compound, space group, case, functional, cleavage energy [J/m²]
h-BN, P63/mmc, "sheet, 3 layers", r2SCAN+rVV10, 0.4
TeSe2, R-3m, "freestanding sheet, 5 layers", r2SCAN+D3(BJ), 0.4
HfTaSnSe6, Cm, "freestanding sheet, 1 layer", rVV10, 0.4
ordered BiSbSe1.5Te1.5, P2/m, "freestanding sheet, 1 layer", DFT (LDA), 0.3
ordered Hf0.5Zr0.5SSe, C2/m, "freestanding sheet, 3 layers", r2SCAN+D3(BJ), 0.4
TaSnS4, C2/m, "freestanding sheet, 1 layer", rev-vdW-DF2, 0.4
InBi2Te4, R-3m, "freestanding sheet, 1 layer", r2SCAN+D3(BJ), 0.3
V2O5, C2/m, "freestanding sheet, 1 layer", PET-MAD-S 1.6+D3(BJ) (machine-learned potential), 0.4
Hf2TaSn2Se10, C2/m, "freestanding sheet, 1 layer", r2SCAN+D3(BJ), 0.3
TaWMo3S10, Cm, "sheet, 1 layer", r2SCAN+D3(BJ), 0.5
Zr3TaS8, R-3m, "freestanding sheet, 1 layer", rVV10, 0.4
Hf3Zr2Se10, C2/m, "sheet, 1 layer", rVV10, 0.4